r2SCAN+U predicts that a random solid solution of Ta2V0.667Mg0.333O6 (space group P42/mnm, no. 136) has a mixing energy of 0.1 meV/atom, an interaction parameter of 0.005 eV per shared site, a net spin moment of 0.00 μB/atom, a density of 8.00 g/cm³ and a volume above Vegard's law of 0.0 %. r2SCAN+rVV10 predicts that a random alloy of AlSb0.491As0.509 (space group F-43m) has a mixing energy of 27.6 meV/atom, an interaction parameter of 0.221 eV per shared site, a density of 4.03 g/cm³ and a volume above Vegard's law of -0.2 %. r²SCAN predicts that a random solid solution of V0.5Hf0.5B2 (space group P6/mmm, no. 191) has a mixing energy of 77.0 meV/atom, an interaction parameter of 0.924 eV per shared site, a density of 8.49 g/cm³ and a volume above Vegard's law of 1.3 %. r²SCAN gives a random alloy of Gd0.75Bi0.25VO4 (space group I41/amd) a mixing energy of 0.9 meV/atom, an interaction parameter of 0.030 eV per shared site, a net spin moment of 0.00 μB/atom, a density of 5.68 g/cm³ and a volume above Vegard's law of 0.0 %. r²SCAN predicts that a random solid solution of CuGa0.25B0.75S2 (space group I-42d, no. 122) has a mixing energy of 28.2 meV/atom, an interaction parameter of 0.602 eV per shared site, a density of 4.20 g/cm³ and a volume above Vegard's law of 0.1 %. r²SCAN predicts that a random solid solution of Mg2Si0.486Sn0.514 (space group Fm-3m, no. 225) has a mixing energy of 15.6 meV/atom, an interaction parameter of 0.187 eV per shared site, a density of 2.90 g/cm³ and a volume above Vegard's law of 0.2 %. r2SCAN+rVV10 predicts that a random solid solution of Pb0.491Mg0.509S (space group Fm-3m, no. 225) has a mixing energy of 86.0 meV/atom, an interaction parameter of 0.688 eV per shared site, a density of 5.50 g/cm³ and a volume above Vegard's law of 2.8 %. r²SCAN gives a random solid solution of SrZr0.875Hf0.125O3 (space group Pnma, no. 62) a mixing energy of 0.1 meV/atom, an interaction parameter of 0.005 eV per shared site, a density of 5.70 g/cm³ and a volume above Vegard's law of 0.0 %.